Computed values

crystal	system	method	remark	result
free-standing h-BN monolayer with one B vacancy and one Ir adatom, at 2% biaxial tensile strain	-	r2SCAN+rVV10	not checked against measurements; leaving the opening costs more	through-sheet diffusion barrier from where the atom lands 1.69 eV
Ru(acac)3 adsorbed on β-Si3N4(0001) with 6.0 F and 6.0 NH per nm²	coverage 0.67 per nm², intact	HSE06-D3//r2SCAN+rVV10	not checked against measurements	E_ads (negative for stable adsorption) -0.76 eV
the aqueous cleavage of the Si-O bond of Si(OH)2F-OH by HF with H3O⁺	3 further explicit waters, etchant at 1 mol/L, its parts already together, associative path	DLPNO-CCSD(T)/CBS//B3LYP-D4 plus ωB97M-V/SMD solvation	this method missed its lab check; the change with temperature is unreliable	log10 of the per-bond transition state theory rate in s⁻¹ at 80 °C with 1 M preformed etchant complex 3.5
amorphous TiO2 with 4.1 OH per nm²	TiCl4 adsorbed, 1.46 nm² cell	r2SCAN+rVV10	not checked against measurements; one patch of a glass that a learned potential made; the adsorbed molecule has a nearly broken bond	E_ads of the molecule (negative = bound) -1.56 eV